compound & space group & system & method & remark & result \\
\hline
amorphous Ga-Zn oxide (Ga:Zn = 5:1) & - & O atom (bonded to 2 Ga and 1 Zn; 2.84 Å from the defect) at an O vacancy (charge 0; the missing O was bonded to 3 Ga; nearest metals Ga at 1.6 Å, Ga at 1.6 Å, Ga at 2.3 Å, Ga at 3.3 Å and Ga at 3.7 Å) & HSE06 on r²SCAN geometries & such values missed their lab check; a learned potential made the glass & ¹⁷O quadrupole coupling constant (C_Q) 5.71 MHz \\
the gas-phase ion-pair formation e⁻ + ScCl3(OMe2) → ScCl2(OMe2)⁺ + Cl⁻ + e⁻ & - & - & PBE0-D3(BJ)//ωB97X-D3(BJ) & not checked against measurements & thermochemical threshold Eth(0 K) 7.64 eV \\
one N2 molecule on free-standing pristine hexagonal bilayer SiO2 & - & at the transition state for passing through & r²SCAN+rVV10 & - & highest harmonic normal-mode frequency of the guest with all host atoms fixed 2455 cm^-1; 2nd highest harmonic vibrational frequency of the guest (sheet fixed) 258 cm^-1; 3rd largest harmonic wavenumber from the guest-only partial Hessian (sheet fixed) 255 cm^-1; ω_harm of the guest (frozen membrane, 4th highest mode) 209 cm^-1; ω_harm of the guest (frozen membrane, 5th highest mode) 207 cm^-1; imag. freq. along the path (fixed sheet) 113 cm^-1 \\
F at the Rh(111)/TiN(111) coincidence interface with N-terminated TiN & - & 1 solute per 1.00 nm², 16:13 surface unit cell match, twist angle 13.9°, TiN strain -0.4% and -0.4% & r²SCAN & not checked against measurements; an idealized interface, with no sites tried inside the TiN; a lower, rearranged form isn't counted; the host has moments that may be an artifact & E_seg,FS (solute, bulk Rh substitutional site to Rh fracture surface, negative if bound) -3.72 eV \\
amorphous InGaZnO4 & - & O atom (neighbours Ga at 1.81 Å (which has 4 O), In at 2.06 Å (4 O), In at 2.15 Å (6 O); 3.75 Å from the defect) at interstitial H (charge -1; as H on metal; nearest metals In at 1.9 Å, In at 2.2 Å, Ga at 2.6 Å, Ga at 2.6 Å and Zn at 2.8 Å) & r²SCAN & not checked against measurements; a learned potential made the glass; usually not the lowest form at this charge; without the cell's charged background, about 0.2 eV higher per unit of positive charge; with the core hole its sign may differ & initial-state O 1s core-level shift (CLS) from the mean O binding energy in the defect-free film -0.29 eV; O 1s binding energy shift in the initial-state approximation, relative to the same atom without the defect -0.41 eV \\
a-InZnO (In:Zn = 1:3) & - & O atom (bonded to 1 In and 3 Zn; 3.44 Å from the defect) at an O vacancy (charge +2; the missing O was bonded to 3 In and 1 Zn; nearest metals In at 2.0 Å, In at 2.2 Å, In at 2.6 Å, Zn at 2.8 Å and Zn at 2.9 Å) & LAK on r²SCAN geometries & such values missed their lab check; a learned potential made the glass; includes a lasting rearrangement of the glass & ¹⁷O quadrupole coupling constant (C_Q) 3.41 MHz \\
CH2CCH2* on Ir(111) & - & - & detailed balance with unit sticking on rev-vdW-DF2 & this method missed its lab check on binding energies & log10 of the desorption rate constant in s⁻¹ at 200 °C -9.6; log10 of the desorption rate constant in s⁻¹ at 300 °C -4.8; log10 of the desorption rate constant in s⁻¹ at 400 °C -1.5 \\
free pair of neutral nitrogen and niobium atoms & - & lowest state found, referenced to the free atoms & scalar-relativistic ωB97M-V & not checked against measurements & energy relative to the separated atoms at R = 0.15 Å 9481.2 eV; energy relative to the separated atoms at R = 0.2 Å 5566.7 eV; energy relative to the separated atoms at R = 0.25 Å 3563.9 eV; energy relative to the separated atoms at R = 0.3 Å 2348.7 eV; energy relative to the separated atoms at R = 0.35 Å 1598.3 eV; energy relative to the separated atoms at R = 0.4 Å 1123.6 eV \\
amorphous Al2O3 & - & reaction Al-O + H2O → Al-OH + H-O of one molecule with one Al-O bond, at one 1.79 Å bond picked as typical, with the attacked Al bonded to 4 O, and the leaving O to 3 Al at angles of 125° and 134° to the bond & rev-vdW-DF2 on r²SCAN+rVV10 geometries & barely checked against measurements; a learned potential made the glass; other bonds change too; probably about 0.2 eV too low, to judge by coupled cluster on molecules; the search is unsure in glasses with a metal; includes the molecule's move from another atom, where it may react more easily; the attacked bond doesn't fully break & barrier to reaction from the molecule's energetically most favourable state beside the bond 2.01 eV \\
surface reaction CpAl(CH3CH(CH2)CH3)2(ads) → CpAl(CH3CH(CH2)CH3)(ads) + CH3CH(CH2)CH3(ads) on Al/Co-terminated CoAl(110) & - & - & RPBE//rev-vdW-DF2 & - & energy barrier for the surface reaction from the adsorbed initial state 0.37 eV; transition-state energy referenced to the vapour-phase reactant -0.02 eV \\
diamond cubic Si & #227 & H interstitial defect adjacent to an Ag substitutional (H_i–Ag_Si), μ_tot(q = 0) = 2 μB, μ_tot(q = -1) = 1 μB & DD-r²SCAN & the spin is unsure; such values missed their lab check & E_rel (q = 0, from the q = -1 geometry) 0.14 eV; Huang–Rhys factor on the q = 0 potential energy surface, starting from the q = -1 structure 9.3; effective phonon energy at charge 0, 0/-1 configuration coordinate 15 meV; E_rel (q = -1, from the q = 0 geometry) 0.13 eV; Huang–Rhys factor on the q = -1 potential energy surface, starting from the q = 0 structure 9.2; effective phonon energy at charge -1, 0/-1 configuration coordinate 14 meV \\
one Sb atom on suspended single-layer 1H-WS2 with a vacancy cluster of one W plus its six nearest-neighbour S atoms & - & adsorption geometry, 74-atom sheet under periodic boundary conditions & HSE06+rVV10 on r²SCAN+rVV10 geometries & - & highest occupied eigenvalue aligned to the electrostatic vacuum potential on the atom's side -5.82 eV; lowest unoccupied level relative to vacuum on the atom side -5.35 eV \\